Relaxed structures from a DFT study of Pt on Si's site in SiC (F-43m); 3C polytype

They can include metastable forms, forms that only their symmetry keeps from distorting, and reference structures, such as a clean host or a free molecule. Many lattices were held, and may come from another functional. Learned potentials proposed many of the starting structures, and made any amorphous part.

A supercell with the defect (108 C, 1 Pt and 107 Si atoms, charge -1, net moment 3 μB), relaxed in HSE06:
216
Lattice="0 13.0701 0 -13.0701 0 0 0 0 13.0701" pbc="T T T"
Si -8.714 0 0
Si -4.357 0.013 0.013
Si 0.001 0.002 0.002
Si -10.892 2.18 0.001
Si -6.535 2.179 0
Si -2.177 2.18 0.002
Si -8.715 4.357 0.001
Si -4.357 4.356 0.001
Si 0.001 4.357 0.001
Si -10.892 6.534 0.001
Si -6.537 6.534 0.002
Si -2.178 6.534 0
Si -8.714 8.712 0.002
Si -4.357 8.701 0.012
Si 0.001 8.713 0
Si -10.892 10.891 0.001
Si -6.548 10.892 0.012
Si -2.166 10.892 0.013
C -11.978 1.092 1.092
C -7.626 1.091 1.091
C -3.266 1.109 1.109
C -9.803 3.268 1.091
C -5.447 3.27 1.092
C -1.087 3.27 1.092
C -11.98 5.445 1.091
C -7.627 5.443 1.092
C -3.266 5.443 1.092
C -9.805 7.622 1.092
C -5.447 7.605 1.109
C -1.088 7.623 1.091
C -11.978 9.801 1.092
C -7.643 9.801 1.108
C -3.265 9.8 1.094
C -9.805 11.982 1.092
C -5.448 11.983 1.094
C -1.07 11.982 1.109
Si -10.892 0.001 2.18
Si -6.535 0 2.179
Si -2.177 0.002 2.18
Si -8.713 2.178 2.178
Si -4.356 2.187 2.187
Si 0 2.179 2.179
Si -10.892 4.357 2.179
Si -6.536 4.357 2.18
Si -2.177 4.356 2.18
Si -8.714 6.534 2.179
Si -4.357 6.527 2.187
Si 0 6.535 2.178
Si -10.891 8.712 2.18
Si -6.537 8.712 2.179
Si -2.179 8.714 2.179
Si -13.062 10.892 2.187
Si -8.722 10.891 2.187
Si -4.357 10.892 2.176
C -9.803 1.091 3.268
C -5.447 1.092 3.27
C -1.087 1.092 3.27
C -11.98 3.268 3.268
C -7.626 3.268 3.268
C -3.266 3.273 3.273
C -9.803 5.445 3.268
C -5.447 5.441 3.273
C -1.088 5.445 3.268
C -11.98 7.623 3.268
C -7.627 7.622 3.27
C -3.266 7.621 3.27
C -9.808 9.801 3.273
C -5.446 9.802 3.267
C -1.087 9.801 3.27
C -11.976 11.982 3.273
C -7.627 11.982 3.27
C -3.267 11.981 3.268
Si -8.715 0.001 4.357
Si -4.357 0.001 4.357
Si 0.001 0.001 4.357
Si -10.892 2.179 4.357
Si -6.536 2.18 4.357
Si -2.177 2.18 4.357
Si -8.714 4.357 4.357
Si -4.357 4.357 4.357
Si 0 4.356 4.357
Si -10.892 6.535 4.357
Si -6.536 6.534 4.357
Si -2.177 6.534 4.357
Si -8.715 8.712 4.356
Si -4.357 8.713 4.357
Si 0.001 8.712 4.357
Si -10.892 10.892 4.357
Si -6.536 10.891 4.356
Si -2.178 10.892 4.357
C -11.98 1.091 5.445
C -7.627 1.092 5.443
C -3.266 1.092 5.443
C -9.803 3.268 5.445
C -5.447 3.273 5.441
C -1.088 3.268 5.445
C -11.98 5.445 5.445
C -7.626 5.445 5.445
C -3.266 5.44 5.441
C -9.803 7.623 5.445
C -5.447 7.622 5.443
C -1.087 7.622 5.443
C -11.976 9.801 5.44
C -7.627 9.801 5.443
C -3.267 9.802 5.446
C -9.808 11.982 5.441
C -5.447 11.981 5.446
C -1.087 11.982 5.443
Si -10.892 0.001 6.534
Si -6.537 0.002 6.534
Si -2.178 0 6.534
Si -8.714 2.179 6.535
Si -4.357 2.187 6.527
Si 0 2.178 6.535
Si -10.892 4.356 6.535
Si -6.536 4.357 6.534
Si -2.177 4.356 6.534
Si -8.713 6.535 6.535
Si -4.357 6.527 6.527
Si 0.001 6.534 6.535
Si -10.892 8.712 6.534
Si -6.535 8.713 6.534
Si -2.177 8.711 6.534
Si -13.062 10.892 6.527
Si -8.722 10.892 6.527
Si -4.357 10.891 6.538
C -9.805 1.092 7.622
C -5.447 1.109 7.605
C -1.088 1.091 7.623
C -11.98 3.268 7.623
C -7.627 3.27 7.622
C -3.266 3.27 7.622
C -9.803 5.445 7.623
C -5.447 5.443 7.622
C -1.087 5.443 7.622
C -11.978 7.622 7.622
C -7.626 7.623 7.623
C -3.266 7.605 7.605
C -9.805 9.801 7.622
C -5.448 9.8 7.619
C -1.07 9.801 7.605
C -11.978 11.982 7.622
C -7.644 11.982 7.605
C -3.265 11.983 7.62
Si -8.715 0.002 8.712
Si -4.357 0.013 8.701
Si 0.001 0 8.713
Si -10.892 2.18 8.712
Si -6.537 2.18 8.712
Si -2.179 2.179 8.714
Si -8.715 4.356 8.712
Si -4.357 4.357 8.713
Si 0.001 4.356 8.712
Si -10.892 6.534 8.712
Si -6.535 6.534 8.713
Si -2.177 6.534 8.712
Si -8.714 8.714 8.714
Si -4.357 8.7 8.701
Si 0.001 8.711 8.712
Si -10.892 10.892 8.713
Si -6.548 10.892 8.701
Si -2.165 10.892 8.7
C -3.16 9.695 9.695
C -5.554 12.089 9.695
C -11.978 1.092 9.801
C -7.644 1.109 9.801
C -3.265 1.094 9.8
C -9.808 3.273 9.802
C -5.447 3.267 9.802
C -1.087 3.27 9.801
C -11.976 5.44 9.802
C -7.627 5.443 9.801
C -3.267 5.446 9.802
C -9.805 7.621 9.801
C -5.448 7.619 9.8
C -1.07 7.605 9.801
C -11.981 9.802 9.802
C -7.629 9.8 9.8
C -9.803 11.981 9.802
C -1.084 11.983 9.8
Si -10.892 0.001 10.892
Si -6.548 0.013 10.892
Si -2.166 0.012 10.892
Si -13.062 2.187 10.892
Si -8.722 2.187 10.891
Si -4.357 2.175 10.892
Si -10.892 4.357 10.892
Si -6.536 4.356 10.892
Si -2.178 4.357 10.892
Si -13.062 6.527 10.892
Si -8.722 6.527 10.892
Si -4.356 6.538 10.892
Si -10.892 8.713 10.892
Si -6.547 8.701 10.892
Si -2.166 8.7 10.892
Si -8.711 10.892 10.892
Pt -4.356 10.892 10.891
Si -0.003 10.891 10.892
C -9.805 1.092 11.982
C -5.448 1.094 11.984
C -1.07 1.109 11.982
C -11.976 3.273 11.982
C -7.627 3.27 11.982
C -3.267 3.267 11.982
C -9.808 5.441 11.982
C -5.446 5.446 11.982
C -1.087 5.443 11.982
C -11.978 7.622 11.982
C -7.644 7.605 11.982
C -3.265 7.619 11.983
C -9.802 9.802 11.982
C -1.084 9.8 11.983
C -11.981 11.981 11.982
C -7.629 11.983 11.983
C -5.554 9.695 12.089
C -3.159 12.089 12.089

A supercell with the defect (108 C, 1 Pt and 107 Si atoms, charge -1, net moment 1 μB), relaxed in HSE06:
216
Lattice="0 13.0701 0 -13.0701 0 0 0 0 13.0701" pbc="T T T"
Si -8.713 -0.001 0
Si -4.359 0.015 0.016
Si 0.001 0.002 0.002
Si -10.892 2.179 0.001
Si -6.535 2.179 0
Si -2.177 2.18 0.002
Si -8.715 4.357 0.001
Si -4.357 4.356 0.001
Si 0.001 4.357 0.001
Si -10.892 6.534 0.001
Si -6.537 6.534 0.003
Si -2.178 6.534 0
Si -8.715 8.711 0.002
Si -4.356 8.7 0.013
Si 0 8.714 -0.001
Si -10.892 10.891 0
Si -6.547 10.891 0.014
Si -2.17 10.892 0.011
C -11.978 1.092 1.092
C -7.626 1.091 1.091
C -3.266 1.109 1.109
C -9.803 3.268 1.091
C -5.447 3.27 1.092
C -1.086 3.27 1.092
C -11.98 5.445 1.091
C -7.627 5.443 1.092
C -3.266 5.443 1.092
C -9.805 7.622 1.092
C -5.447 7.604 1.109
C -1.089 7.623 1.09
C -11.979 9.801 1.092
C -7.643 9.801 1.108
C -3.266 9.8 1.095
C -9.805 11.982 1.092
C -5.449 11.983 1.096
C -1.071 11.982 1.108
Si -10.892 0.001 2.18
Si -6.536 0 2.18
Si -2.177 0.002 2.18
Si -8.714 2.178 2.179
Si -4.357 2.187 2.187
Si 0.001 2.179 2.179
Si -10.892 4.357 2.179
Si -6.537 4.357 2.18
Si -2.177 4.356 2.18
Si -8.714 6.534 2.179
Si -4.356 6.526 2.187
Si 0 6.535 2.178
Si -10.892 8.712 2.179
Si -6.537 8.711 2.18
Si -2.179 8.714 2.18
Si -13.063 10.892 2.186
Si -8.722 10.891 2.187
Si -4.357 10.892 2.177
C -9.803 1.091 3.268
C -5.447 1.092 3.27
C -1.086 1.092 3.27
C -11.98 3.268 3.268
C -7.626 3.268 3.268
C -3.266 3.273 3.273
C -9.804 5.445 3.268
C -5.447 5.44 3.273
C -1.088 5.445 3.268
C -11.98 7.623 3.268
C -7.627 7.622 3.27
C -3.266 7.621 3.27
C -9.808 9.801 3.272
C -5.447 9.802 3.268
C -1.086 9.801 3.27
C -11.976 11.982 3.272
C -7.627 11.982 3.27
C -3.267 11.982 3.268
Si -13.069 0.001 4.357
Si -8.715 0.001 4.357
Si -4.356 0.001 4.357
Si -10.892 2.179 4.357
Si -6.536 2.18 4.357
Si -2.177 2.18 4.356
Si -8.714 4.357 4.357
Si -4.357 4.357 4.357
Si 0 4.356 4.357
Si -10.892 6.535 4.357
Si -6.537 6.534 4.357
Si -2.177 6.534 4.357
Si -13.069 8.712 4.357
Si -8.715 8.712 4.356
Si -4.357 8.712 4.357
Si -10.892 10.892 4.357
Si -6.536 10.891 4.357
Si -2.177 10.892 4.357
C -11.98 1.091 5.445
C -7.627 1.092 5.444
C -3.266 1.092 5.443
C -9.803 3.268 5.445
C -5.447 3.273 5.441
C -1.088 3.268 5.445
C -11.98 5.445 5.445
C -7.626 5.445 5.445
C -3.266 5.44 5.44
C -9.803 7.623 5.445
C -5.448 7.621 5.443
C -1.086 7.622 5.443
C -11.976 9.801 5.441
C -7.627 9.801 5.443
C -3.267 9.802 5.446
C -9.807 11.982 5.441
C -5.446 11.981 5.446
C -1.086 11.982 5.443
Si -10.892 0.001 6.534
Si -6.537 0.002 6.534
Si -2.178 0 6.533
Si -8.714 2.179 6.535
Si -4.356 2.187 6.527
Si 0 2.178 6.535
Si -10.892 4.356 6.535
Si -6.537 4.357 6.534
Si -2.177 4.357 6.534
Si -8.713 6.535 6.535
Si -4.357 6.526 6.527
Si 0.001 6.534 6.535
Si -10.892 8.712 6.534
Si -6.535 8.713 6.534
Si -2.177 8.711 6.534
Si -13.062 10.892 6.527
Si -8.721 10.891 6.528
Si -4.356 10.891 6.537
C -9.805 1.091 7.622
C -5.446 1.109 7.605
C -1.088 1.091 7.623
C -11.98 3.268 7.623
C -7.627 3.27 7.622
C -3.266 3.27 7.621
C -9.803 5.445 7.623
C -5.448 5.443 7.622
C -1.086 5.443 7.622
C -11.978 7.622 7.622
C -7.626 7.623 7.623
C -3.266 7.604 7.604
C -9.805 9.801 7.622
C -5.448 9.799 7.619
C -1.07 9.801 7.605
C -11.978 11.982 7.622
C -7.642 11.982 7.607
C -3.265 11.984 7.618
Si -8.714 0.002 8.712
Si -4.355 0.013 8.7
Si 0.001 0 8.713
Si -10.892 2.179 8.712
Si -6.537 2.179 8.711
Si -2.178 2.18 8.713
Si -13.069 4.357 8.712
Si -8.715 4.356 8.712
Si -4.357 4.357 8.713
Si -10.892 6.534 8.712
Si -6.536 6.533 8.713
Si -2.177 6.534 8.712
Si -8.714 8.714 8.714
Si -4.359 8.698 8.698
Si 0 8.712 8.712
Si -10.892 10.892 8.713
Si -6.544 10.892 8.702
Si -2.166 10.893 8.699
C -3.163 9.695 9.69
C -5.545 12.086 9.697
C -11.978 1.092 9.801
C -7.642 1.107 9.801
C -3.265 1.095 9.799
C -9.807 3.272 9.802
C -5.447 3.267 9.802
C -1.086 3.27 9.801
C -11.976 5.441 9.802
C -7.627 5.443 9.801
C -3.267 5.446 9.802
C -9.805 7.622 9.801
C -5.449 7.618 9.8
C -1.071 7.606 9.801
C -11.981 9.802 9.802
C -7.627 9.8 9.801
C -9.802 11.981 9.802
C -1.086 11.983 9.8
Si -10.892 0 10.892
Si -6.544 0.011 10.892
Si -2.167 0.014 10.89
Si -13.062 2.186 10.892
Si -8.721 2.186 10.892
Si -4.357 2.176 10.892
Si -10.892 4.357 10.892
Si -6.536 4.356 10.892
Si -2.177 4.357 10.892
Si -13.063 6.528 10.892
Si -8.722 6.527 10.892
Si -4.357 6.537 10.892
Si -10.892 8.713 10.892
Si -6.547 8.7 10.892
Si -2.169 8.702 10.892
Si -8.71 10.892 10.892
Pt -4.343 10.878 10.905
Si -0.004 10.891 10.892
C -9.805 1.091 11.982
C -5.449 1.095 11.984
C -1.07 1.109 11.982
C -11.976 3.272 11.982
C -7.627 3.27 11.982
C -3.267 3.267 11.982
C -9.808 5.441 11.982
C -5.447 5.446 11.982
C -1.087 5.443 11.982
C -11.979 7.622 11.982
C -7.643 7.605 11.983
C -3.266 7.618 11.983
C -9.802 9.802 11.981
C -1.086 9.801 11.983
C -11.981 11.981 11.981
C -7.627 11.983 11.983
C -5.554 9.693 12.091
C -3.163 12.094 12.089
